DFT results

According to AM05, monoclinic Si2CGe (Pm, no. 6) has a density of states within about 0.4 eV of the Fermi level of 0.116 states/eV per atom.

According to DFT-HSE06, La2Rh4GaAs3 (C222) has a density of states within about 0.4 eV of the Fermi level of 0.459 states/eV per atom.

According to DFT-PBEsol, Zn_Cu in tetragonal Ti2Pt2NiCuAl2 (P-4m2, no. 115) (1 out of 4) has a density of states within about 0.4 eV of the Fermi level of 0.593 states/eV per atom.

According to DFT-r2SCAN, neutral V_Ru in tetragonal ZrRuAu2 (P4/mmm, no. 123) (cell size N_atoms = 32) (remark: doubtful) has a density of states within about 0.4 eV of the Fermi level of 0.415 states/eV per atom.

According to DFT-r2SCAN, Nb_V in monoclinic Ba2VS4 (P21/m, no. 11) (1 out of 4) has a density of states within about 0.4 eV of the Fermi level of 0.237 states/eV per atom, a spin polarisation near the Fermi level of 97.64 %, a net spin moment of the cell of 4 μB and a largest spin moment on one atom of 1.483 μB.

According to DFT-r2SCAN, Na substituting for Nb in β-Nb2C (P-31m) (1 in 18) has a density of states within about 0.4 eV of the Fermi level of 0.488 states/eV per atom.

According to DFT-PBEsol, a (001)-oriented monoclinic SrRh2As2 surface (P21/c, no. 14) (12.6 Å thick layer) has a density of states within about 0.4 eV of the Fermi level of 0.436 states/eV per atom.

According to DFT-PBEsol, neutral V_Pt (site 3 of 3) in monoclinic Pt3In (C2/m, no. 12) (cell size N_atoms = 32) (remark: doubtful: it relaxed to a cell whose proportions differ from the given one's by over 8%) has a density of states within about 0.4 eV of the Fermi level of 0.611 states/eV per atom.

According to DFT (LDA), tetragonal Y2RuFeSi2 (P-4m2, no. 115) has a density of states within about 0.4 eV of the Fermi level of 0.807 states/eV per atom.

At the DFT-r2SCAN level, rhombohedral Ta6Nb6PdPt3 (R3, no. 146) shows a density of states within about 0.4 eV of the Fermi level of 0.972 states/eV per atom and an energy of mixing from Ta3Nb3Pt2 and Ta3Nb3Pd2 in the R32 structure of 0.011 meV/atom.

At the DFT-HSE06 level, Ti substituting for Sc (6-fold site) in Sc5InAl2 (I4/mcm) (1 in 20) shows a density of states within about 0.4 eV of the Fermi level of 0.618 states/eV per atom.

According to DFT-PBEsol, V substituting for Nb (next to 12 Co, 1 Nb and 3 W) in TaNb2WCo8 (P3m1) (1 in 6) has a density of states within about 0.4 eV of the Fermi level of 1.493 states/eV per atom.

According to r2SCAN+SOC, neutral V_Sc (next to 2 C and 1 N) in monoclinic Sc4CNSe2 (P2/m, no. 10) (cell size N_atoms = 32) has a density of states within about 0.4 eV of the Fermi level of 0.163 states/eV per atom.

According to DFT-r2SCAN, Au substituting for Ni (6-fold site) in LaNiIn (P31m) (1 in 9) has a density of states within about 0.4 eV of the Fermi level of 0.670 states/eV per atom.

According to r2SCAN+rVV10, Pt_Ni (next to 7 Ni and 5 Ti) in orthorhombic Ti2Ni3 (Cmcm, no. 63) (x_Pt = 16.7%) has a density of states within about 0.4 eV of the Fermi level of 0.713 states/eV per atom.

According to WC, PbSi3 (P-4m2) has a density of states within about 0.4 eV of the Fermi level of 0.086 states/eV per atom.

According to DFT-r2SCAN, Sr2Cu4AlGe3 (P-4m2) has a density of states within about 0.4 eV of the Fermi level of 0.399 states/eV per atom.

According to DFT-r2SCAN, neutral V_Pt in tetragonal MgPt2Ga (P4/mmm, no. 123) (cell size N_atoms = 32) has a density of states within about 0.4 eV of the Fermi level of 0.266 states/eV per atom.

According to rVV10, neutral Zr_i in trigonal HfZrTiTe6 (P3m1, no. 156) (cell size N_atoms = 36) has a density of states within about 0.4 eV of the Fermi level of 0.515 states/eV per atom.

According to DFT-PBEsol, Nb5Cu (P2/m) has a density of states within about 0.4 eV of the Fermi level of 1.000 states/eV per atom, a shear modulus (Hill average) of 51.70 GPa, a Young's modulus (Hill average) of 141.6 GPa, a Poisson's ratio (Hill average) of 0.369, a longitudinal speed of sound in a polycrystal of 5.319 km/s and a transverse speed of sound in a polycrystal of 2.422 km/s.

At the DFT-PBEsol level, Ta_La in hexagonal LaAu5 (P6/mmm, no. 191) (1 out of 6) shows a density of states within about 0.4 eV of the Fermi level of 0.515 states/eV per atom.

At the DFT-PBEsol level, monoclinic Ta15Sc2Nb13C15 (Cm, no. 8) (distant pair) shows a density of states within about 0.4 eV of the Fermi level of 0.492 states/eV per atom.

At the DFT-PBEsol level, Mg2HfZrSb4 (P2/m) shows a density of states within about 0.4 eV of the Fermi level of 0.399 states/eV per atom.

According to DFT-PBEsol, Cd_Ta in D022 TaPd3 (1 out of 9) has a density of states within about 0.4 eV of the Fermi level of 0.429 states/eV per atom.